Computed values

HfAl (space group Cmcm, orthorhombic), C substituting for Al in an off-center position
functional: PBEsol + defect scattering theory
remark: not checked against measurements
direction-averaged residual resistivity per atomic percent in the dilute limit: 46.2 μΩ cm per at.%

thermal ALD of TiSi2 on Si-terminated C49-TiSi2(021) (axes a < c < b) from TiCl4, then SiHCl3, then H2, doses: 10 Pa for 2 s then 100 Pa for 10 s then 100 Pa for 10 s, with 5 s purges
functional: a mean-field microkinetic model on rev-vdW-DF2 (worse than guessing on published processes)
remark: this model missed its lab check; saturation is unsure, as dense layers rebuild the surface; no growth of TiSi2, with solid TiCl3 favoured; that may be false, as this functional puts deposition too far uphill
net number of Si atoms deposited per unit area per cycle at 100 °C: 0.00 atoms/nm²
net number of Ti atoms deposited per unit area per cycle at 100 °C: 0.00 atoms/nm²
net number of Si atoms deposited per unit area per cycle at 200 °C: -0.18 atoms/nm²
net number of Ti atoms deposited per unit area per cycle at 200 °C: -0.089 atoms/nm²

AlB2 (aluminum diboride) (space group P6/mmm, hexagonal)
functional: DFT (r2SCAN)
remark: not checked against measurements
spin-summed Fermi surface area: 33.4 Å⁻²
average Fermi velocity: 15.8 ×10⁵ m/s
density of states at the Fermi level: 0.117 states/(eV atom)

a-HfO2 (6.7 OH/nm²), reaction [C6H5S]* + HfCl4 → Cl* + [C6H5S]HfCl3 at a full inhibitor layer of benzenethiol (bound by PhSH + OH* → C6H5S* + H2O; 4.2 per nm²), less one molecule per cell,, in-plane cell area 1.19 nm², pressure of the gas 10 Pa
functional: transition-state theory on optB88-vdW//r²SCAN+rVV10
remark: not checked against measurements; in the adsorbed product the ligand only bridges to the surface; one patch of a glass that a learned potential made; with estimated vibrations
activation energy from the local Arrhenius slope for gaseous product desorption at 250 °C: 1.10 eV
common logarithm of k_des in s⁻¹ for the volatile product at 250 °C: 9.4

a-Al2O3 (7.2 OH/nm²), reaction O-H* + MoO2Cl2 → O-MoO2Cl* + HCl at a full inhibitor layer of butylphosphonic acid (bound by BuPO3H2 + OH* → PC4H10O3* + H2O; 5.4 per nm²), in-plane cell area 1.11 nm², pressure of the gas 10 Pa
functional: transition-state theory on ωB97M-V//r²SCAN+rVV10
remark: not checked against measurements; from a constrained structure, not a true saddle; one patch of a glass that a learned potential made; the final products' energy is unknown; the reference layer relaxed to a lower form; the slab has a lower form; with estimated vibrations
log10(r_net / s⁻¹) per site at 250 °C, competing reactions neglected: -47.7
log10(r_net / s⁻¹) per site at 400 °C, competing reactions neglected: -37.1
log10(r_net / s⁻¹) per site at 550 °C, competing reactions neglected: -30.3

H2O(ad) → OH(ad) + H(ad) on EtCp/Ru(0001) (EtCp precoverage 1.9 × 10¹⁴ cm⁻²), lateral cell area: 1.59 nm²
functional: rev-vdW-DF2
remark: this method missed its lab check on clean surfaces' barriers; the clean surface's cell may differ in width
transition-state energy relative to that on the clean surface, both referenced to the gas phase: -0.08 eV

vacancy–impurity complex C_B–V_N in 2D h-BN (free-standing monolayer)
functional: r²SCAN+rVV10
remark: a lower bound, as the guest's own compounds aren't counted; not checked against measurements
formation energy in the neutral charge state in the B-rich limit, with C referenced to graphite: 7.70 eV
formation energy in the neutral charge state in the N-rich limit, with C referenced to graphite: 7.70 eV

otherwise H-covered Si(001)-2×1, band of the Ge-Cl stretch of Cl bonded to Ge (one mode per cell) at the reacting site before the step Cl* + H* → HCl(g) (with one atom from each of two neighbouring top atoms that aren't dimerised (GeH-Cl and GeH-H); each site atom also has an outer H), 2.4 nm² cell
functional: rev-vdW-DF2
remark: not checked against measurements
infrared band strength per cell for out-of-plane polarisation: 16 km/mol

CoAl(110)/FE-Hf0.5Zr0.5O2(001) (Pca2_1)/CoAl(110) junction at zero bias (short circuit), 8 cation planes thick, ordered alloy, CsCl-type CoAl strained to fit the film, abrupt single-domain model, polarization counted from cubic fluorite, polarized from bottom to top, with one O moved from the film's outermost layer into the electrode at the bottom interface, one per 79 Å², neutral cell, planes counted from the interface that the polarization points away from
functional: r²SCAN+rVV10
remark: not checked against measurements; the electrode is strained by up to 6.9%
mean net Bader charge on the cations of cation layer 1: 2.49 e
mean net Bader charge on the cations of cation layer 2: 2.67 e
mean net Bader charge on the cations of cation layer 3: 2.67 e
mean net Bader charge on the cations of cation layer 4: 2.67 e
mean net Bader charge on the cations of cation layer 5: 2.67 e
mean net Bader charge on the cations of cation layer 6: 2.67 e

SiH3N(CH3)2 adsorbed on the Si-terminated HfSi(210) surface (b < c < a)
functional: detailed balance with unit sticking on rev-vdW-DF2
remark: this method missed its lab check on binding energies
desorption rate constant at 200 °C, log10(k/s⁻¹): 0.3
desorption rate constant at 300 °C, log10(k/s⁻¹): 3.4
desorption rate constant at 400 °C, log10(k/s⁻¹): 5.7

(43-73) twin in TaN (WC prototype)
functional: DFT (r2SCAN)
remark: not checked against measurements
ideal fracture energy referenced to plain, relaxed crystal surfaces: 4.30 J/m2
single-crystal cleavage work parallel to the boundary planes: 7.05 J/m2

glassy Si2N2O, reaction Si-O + H2O → Si-OH + H-O of one molecule with one Si-O bond, one bond chosen as representative, 1.64 Å long, coordination 1 O + 3 N at the attacked Si and 2 Si at the leaving O, angle at that O 128°
functional: r²SCAN on r²SCAN+rVV10 geometries
remark: the same calculation in r2SCAN+rVV10 missed its lab check on reaction energies; a learned potential made the glass; other bonds change too; the attacked bond doesn't fully break
energy of reaction from the separated gas molecule and glass, negative when energetically favored: 1.59 eV

bare TiN(100) against amorphous SiO2 terminated by 4.1 OH per nm², initial uptake of MoCl5 after the inhibitor butyl(dimethylamino)dimethylsilane (100 Pa; a full layer wherever it stays), precursor gas at 10 Pa
functional: transition-state theory on optB88-vdW//r²SCAN+rVV10 (no better than guessing on published processes)
remark: r2SCAN+rVV10 missed its lab check on sticking probabilities; first steps on ideal surfaces, not a film's selectivity; one patch of a glass that a learned potential made; the slab has a lower form; this approach missed its lab check on selectivity; uptake on SiO2 is rough; uptake on TiN(100) may be too high
log₁₀(r(TiN(100))/r(SiO2)), T = 250 °C: 8.8
log₁₀(r(TiN(100))/r(SiO2)), T = 400 °C: 7.8

a-InGaZnO4 containing one V_O, site-averaged, O coordination: 1 In + 2 Ga + 1 Zn
functional: DFT (r2SCAN)
remark: a learned potential made the glass; not checked against measurements
energy relative to the average O site, charge +2: -0.11 eV

cubic BAs (space group F-43m), vacancy of B, net spin 3 μB at charge 0 and 2 μB at charge -1
functional: hybrid DFT (HSE06)
remark: the spin is unsure; such values missed their lab check
relaxation energy in charge state 0, from the equilibrium geometry of charge state -1: 0.17 eV
Huang–Rhys factor in charge state 0, starting from the geometry of charge state -1: 7.9
effective phonon energy ħΩ in charge state 0, along the 0/-1 configuration coordinate: 21 meV
relaxation energy in charge state -1, from the equilibrium geometry of charge state 0: 0.14 eV
Huang–Rhys factor in charge state -1, starting from the geometry of charge state 0: 7.3
effective phonon energy ħΩ in charge state -1, along the 0/-1 configuration coordinate: 20 meV

gas-phase dissociation SiH3(NHMe) → SiH3 + NHMe
functional: ωB97M-V//ωB97X-D3(BJ)
remark: not checked against measurements
0 K bond dissociation energy: 4.11 eV

an interstitial O2 molecule in amorphous In-Ga-Zn oxide (In:Ga:Zn = 5:1:6), at a site beside a void where it rests at charge 0 as a triplet O2 molecule, with O bonded to Zn at 2.41 Å, and O bonded to Zn at 2.44 Å, Zn at 2.47 Å, Fermi level at the conduction band minimum, against O2 gas
functional: hybrid DFT (HSE06)
remark: a learned potential made the glass; not checked against measurements, and a related check on crystals missed; without dispersion; one site in one model
charged-state formation energy (q = 0): 1.39 eV
charged-state formation energy (q = -1): 0.74 eV
charged-state formation energy (q = -2): 0.66 eV

Hf0.5Zr0.5O2 (polar orthorhombic Pca2₁) doped with Ca on 6.25% of the cation sublattice and charge-balanced by vacancies on 3.12% of O sites, at zero stress, one Hf15Zr15Ca2O62 SQS realization, spatially uniform switching, roles of polar and spacer layers exchanged
functional: HSE06 on r²SCAN+rVV10 geometries
remark: not checked against measurements
ΔEsw (switching barrier): 51.8 meV per formula unit

Hf0.5Zr0.5O2 (polar orthorhombic Pca2₁) doped with Sc on 12.5% of the cation sublattice and charge-balanced by vacancies on 3.12% of O sites, at zero stress, one Hf14Zr14Sc4O62 SQS realization, spatially uniform switching, roles of polar and spacer layers exchanged
functional: HSE06 on r²SCAN+rVV10 geometries
computed Eg (at the transition state): 5.4 eV

rupture of the Si–O linkage of Si(OH)F2-OSiH3 (a molecular model of SiO2) on attack by HF together with H3PO4 in water, extra explicit H2O: 3, etchant: 1 mol/L, preassociated, mechanism: associative
functional: ωB97M-V/SMD//B3LYP-D4
remark: this method missed its lab check; the change with temperature is unreliable
Gibbs free energy barrier at 80 °C (largest rise from the reactants or any preceding minimum): 57.6 kJ/mol
log10 of the Eyring rate constant per bond (s⁻¹) at 80 °C and 1 M preassociated etchant: 4.3
Gibbs free energy barrier at 160 °C (largest rise from the reactants or any preceding minimum): 74.4 kJ/mol
log10 of the Eyring rate constant per bond (s⁻¹) at 160 °C and 1 M preassociated etchant: 4.0

bare (100) face of TiN, Ru atom (bonded to 6 C, and to N of the surface) of intact adsorbed (benzene)(1,3-cyclohexadiene)ruthenium, coverage = 0.86/nm2
functional: r²SCAN ΔSCF on r²SCAN+rVV10 geometries
remark: its lab check passed, but had no case like this; partly dissociated, with a bond stretched by over 18%; its calibration, in a metal, may not carry over; less sure for a transition metal in a compound
Ru 3d5/2 core-level binding energy (CLBE, Fermi-level reference, aligned to one measured peak): 280.02 eV

isolated neutral Ir–Ir atom pair, lowest-lying state found, measured from the free-atom dissociation limit
functional: scalar-relativistic CCSD(T)
remark: not checked against measurements; lacks spin-orbit coupling, which matters here
two-body interaction energy at 1.8 Å separation: 1.183 eV

rock-salt magnesium oxide, Sc_Mg center, net charge +1 per defect, number density 1 x 10^20/cm^3, scattering by free charge carriers excluded
functional: HSE06 (partly with r²SCAN force constants) + T-matrix and Boltzmann transport
remark: the same calculation in r2SCAN missed its lab check on dopants that give free carriers; the defect's scattering is probably a little low
lattice thermal conductivity κL at 200 K: 78.0 W/mK
lattice thermal conductivity κL at 400 K: 36.3 W/mK
lattice thermal conductivity κL at 600 K: 23.0 W/mK

amorphous Ga-Zn oxide (Ga:Zn = 1:1), O atom (bonded to 1 Ga and 3 Zn; 2.66 Å from the defect) at interstitial H (charge -1; as H on metal; nearest metals Zn at 1.6 Å, Ga at 2.6 Å, Zn at 2.6 Å, Zn at 3.0 Å and Ga at 3.1 Å)
functional: LAK on r²SCAN geometries
remark: such values missed their lab check; a learned potential made the glass; usually not the lowest form at this charge
¹⁷O NMR quadrupolar coupling parameter C_Q: 1.88 MHz